Formula & Space group & Case & Method & Result \\
\hline
Sn₈Si₇C & #160 & - & PET-OMAD-S (machine-learned potential) & formation energy 0.3 eV atom⁻¹ \\
Pt-Pd compound PtPd₂ & #164 & (0001) biaxial strain, ε = +3% & EAM (force field) & elastic strain energy 25.01 meV atom⁻¹; mean biaxial stress (tension positive) 8.182 GPa \\